Simulation summary

Cs2MgCl4 (space group I4/mmm), (001) surface plane, t_film = 8.4 Å by LDA -> ionization potential 5.76 eV
In3GaAs4 (space group P3m1), (11-20) surface, 4.2 Å film by r2SCAN -> ionization potential 5.62 eV
K4InBr5 (space group I4/m), (001) surface plane, t_film = 13.1 Å by MS-B86bl -> ionization potential 4.95 eV
Sb2S3, neutral S vacancy (site 2 of 3) in a sheet, 30-atom cell by sX-LDA -> ionization potential 5.13 eV
SrO3 (space group Aea2), (100) surface plane, t_film = 17.6 Å by r2SCAN+D3(BJ) -> ionization potential 4.31 eV
Ca2MgPAs (space group Cmc21), (010) surface plane, t_film = 7.9 Å by PBEsol -> ionization potential 3.38 eV
Hf2ZrSiC4 (space group P3m1), (11-20) surface, 3.5 Å film by HSE12s -> ionization potential 3.90 eV
MgCdSSe (space group Pmn21), (100) surface plane, t_film = 6.2 Å by MGGAC -> ionization potential 6.51 eV
AcFI2, bromine incorporated on the iodine sublattice in a sheet, 1 in every 18 substituted by r2SCAN+D4 -> ionization potential 7.03 eV
LaFI2 (space group P63/mmc), 2D slab, 2-layer by HSE06+D3 -> ionization potential 7.16 eV
BaCaC2O6 (space group P21/m), (010) surface, 10.4 Å film by r2SCAN -> ionization potential 6.28 eV
CdSn3Te4 (space group P4/mmm), (110) surface, 6.2 Å film by HSE06 -> ionization potential 4.36 eV
AgPbI3 (space group Cmc21), 2D slab, 2-layer by HSE12s -> ionization potential 6.87 eV
InGaTe3 (space group P21/c), (001) surface, 11.0 Å film by PBEsol -> ionization potential 5.02 eV
LiLa2ReO6 (space group P21/c), (010) surface, 8.5 Å film by PBEsol -> ionization potential 4.26 eV
Y2ScInN4 (space group Pmm2), (100) surface plane, t_film = 11.9 Å by vdW-DF3-opt2 -> ionization potential 3.88 eV